Simulation summary

crystal; space group; functional; remark; result; measured
cubic Mg3ZnO4; Pm-3m, cubic; HSE06 hybrid DFT; or more; least vertical distance from the electrons' band to the next, near its edge, in HSE06 3 eV; -
rhombohedral magnesium dibromide (MgBr2); R-3m, rhombohedral; r2SCAN+rVV10; -; volume 26.6 Å³ per atom; -
orthorhombic NbPt3(0 0 1) slab; Pmmn, orthorhombic; r2SCAN meta-GGA; -; surface energy 1.92 J/m²; -
monoclinic Cd2Zn2TeSe3(1 1 -1) slab; C2, monoclinic; r2SCAN+rVV10; -; surface energy 0.47 J/m²; -
tetragonal Ba15SrCu32O32(1 0 0) slab; I-4m2, tetragonal; r2SCAN meta-GGA; -; surface energy 0.69 J/m²; -
orthorhombic Sc5GaTe4; Cmcm, orthorhombic; r2SCAN+rVV10; -; formation energy -1.15 eV per atom; -
orthorhombic Ho3GeTe2; Fddd, orthorhombic; r2SCAN+rVV10; -; "elongation of the equilibrium shape 1.01; flatness of the equilibrium shape 1.009; share of the equilibrium shape on its main form of face 66 %; mean surface energy of the equilibrium shape 0.79 J/m²; formation energy of a 5 nm particle -1.309 eV per atom"; -
rhombohedral NbSeF9; R3, rhombohedral; r2SCAN+rVV10; -; "density 3.52 g/cm³; energy above competing phases -13 meV/atom; cohesive energy 4.27 eV/atom"; density 3.15 g/cm³ (single crystal, X-ray density, X-ray diffraction)